r2SCAN+rVV10 predicts that a shorted capacitor of tetragonal (P4mm) PbZr0.5Ti0.5O3 (001) between Ru(0001) electrodes (11 cation planes thick, ending in (Zr,Ti)O2, ordered alloy, hcp Ru strained to fit the film, abrupt single-domain model, at the interface that the polarization points away from) (remark: not checked against measurements) has a density of atomic contacts across the interface between film-side O and electrode-side Ru of 14.7 per nm², a closest O(film)···Ru(electrode) contact of 2.12 angstrom, an interatomic distance averaged over O(film)···Ru(electrode) contacts of 2.19 angstrom, a density of atomic contacts across the interface between film-side Zr and electrode-side Ru of 14.7 per nm², a closest Zr(film)···Ru(electrode) contact of 2.70 angstrom and an interatomic distance averaged over Zr(film)···Ru(electrode) contacts of 3.24 angstrom.
r2SCAN+rVV10 gives a shorted FeCAP made of (001)-oriented Pca21 Hf$_{0.5}$Zr$_{0.5}$O$_{2}$ and (100)-oriented, oxygen-terminated RuO$_{2}$ electrodes (8 cation planes thick, ordered alloy, rutile RuO2 strained to fit the film, abrupt single-domain model, polarization counted from cubic fluorite, with 1/2 N added for each outermost cation at its top interface, polarized away from the top interface, at the interface that the polarization points away from) (remark: not checked against measurements; the film reconstructed here) a density of atomic contacts across the interface between film-side O and electrode-side Ru of 5.0 per nm², a closest O(film)···Ru(electrode) contact of 1.93 angstrom, an interatomic distance averaged over O(film)···Ru(electrode) contacts of 1.99 angstrom, a density of atomic contacts across the interface between film-side Zr and electrode-side O of 3.8 per nm², a closest Zr(film)···O(electrode) contact of 2.16 angstrom and an interatomic distance averaged over Zr(film)···O(electrode) contacts of 2.17 angstrom.
r2SCAN+rVV10 gives a polar Pca2_1 ZrO$_{2}$(111) slab between the (0001) faces of two ruthenium electrodes shorted together (6 cation planes thick, hcp Ru strained to fit the film, abrupt single-domain model, polarization counted from cubic fluorite, with 1 O added for each outermost cation at its top interface, polarized away from the top interface, at the interface that the polarization points away from) (remark: not checked against measurements; the film reconstructed here) a density of atomic contacts across the interface between film-side O and electrode-side Ru of 32.8 per nm², a closest O(film)···Ru(electrode) contact of 2.00 angstrom, an interatomic distance averaged over O(film)···Ru(electrode) contacts of 2.04 angstrom, a density of atomic contacts across the interface between film-side Zr and electrode-side Ru of 8.8 per nm², a closest Zr(film)···Ru(electrode) contact of 3.60 angstrom and an interatomic distance averaged over Zr(film)···Ru(electrode) contacts of 3.74 angstrom.